r²SCAN gives an O atom (bonded to 1 In, 1 Ga and 2 Zn; to 1 In, 1 Ga and 1 Zn without the defect; 3.67 Å from the defect) at an O vacancy holding two H (charge 0; as two H on metals; the missing O was bonded to 2 In, 1 Ga and 1 Zn; nearest metals In at 1.8 Å, Ga at 2.1 Å, Zn at 2.4 Å, In at 2.4 Å and In at 3.4 Å) in amorphous In-Ga-Zn-O (In:Ga:Zn = 2:3:1) (remark: not checked against measurements; a learned potential made the glass; with the core hole its sign may differ) an initial-state contribution to the O 1s binding energy shift from the average over O atoms in the defect-free film of 0.08 eV and an initial-state ΔBE(O 1s) vs. the same atom without the defect of -0.09 eV.
r²SCAN predicts that an O atom (bonded to 2 Ga and 1 Zn; 2.64 Å from the defect) at an O vacancy (charge +2; the missing O was bonded to 2 In and 1 Zn; nearest metals Zn at 2.1 Å, In at 2.2 Å, In at 2.4 Å, Ga at 3.1 Å and Ga at 3.4 Å) in a-InGaZnO4 (remark: not checked against measurements; a learned potential made the glass; without the cell's charged background, about 0.2 eV higher per unit of positive charge; with the core hole its sign may differ) has an initial-state contribution to the O 1s binding energy shift from the average over O atoms in the defect-free film of -0.14 eV and an initial-state ΔBE(O 1s) vs. the same atom without the defect of 0.40 eV.